{"formula": "rubidium telluride", "sg": "P6₃/mmc, #194", "xc": "r2SCAN+rVV10", "volume [Å3/atom]": 41.5}
{"formula": "O₆SnSr₂Ti", "sg": "P4/mmm, #123", "xc": "PBEsol", "mass density [g/cc]": 5.759, "avg. NN distance rNN [Å]": 2.130, "length of lattice vector a [Å]": 5.622, "length of lattice vector c [Å]": 3.994, "average nearest-neighbor distance at the 12-coordinate Sr site [Å]": 2.816}